Calculated properties

Compound, Case, Method, Remark, Result
otherwise clean 1 ML Ge/Si(001)-(2×1), "reaction GeH2* → GeH* + H* (decomposition of an adsorbed fragment; the group's H moves to a surface Ge atom that is two bonds from its site) bridging the two atoms of one dimer (Ge and Ge), 2.36 nm² slab cell", r2SCAN+rVV10, -, transition-state interatomic distance of the H–Ge bond made in the reaction 1.77 Å; TS bond length of the Ge–H bond that is cleaved 1.99 Å; lower bound on the TS imaginary frequency 809 cm-1
"otherwise clean germanium(001)-2×1, strained by −3.0% in-plane", "reaction BH2* → BH* + H* (decomposition of an adsorbed fragment; the group's H moves to a surface Ge atom that is two bonds from its site, and its B atom bonds to a surface Ge atom that is bonded to its site) at the two atoms of one dimer (Ge-BH2 and Ge-H), 2.41 nm² slab cell", r2SCAN+rVV10, the surface rearranged as it relaxed, transition-state interatomic distance of the H–Ge bond made in the reaction 1.68 Å; transition-state interatomic distance of the B–Ge bond made in the reaction 2.14 Å; TS bond length of the B–H bond that is cleaved 1.97 Å; lower bound on the TS imaginary frequency 837 cm-1